Simulation summary

Compound  Functional  Length of the breaking Ru-H bond in the transition state [angstrom]  H–H separation in the transition state for the incipient bond [angstrom]  Absolute value of the transition-state imaginary frequency, frozen slab [cm-1]  net Bader charge of the adsorbate at the transition state [e]  ZPVE correction to the forward barrier height [eV]
the reaction RuHF4* + H* → RuF4* + H2* on Al-terminated RuAl(100)  rev-vdW-DF2  2.01  0.90  614  -2.90  -0.05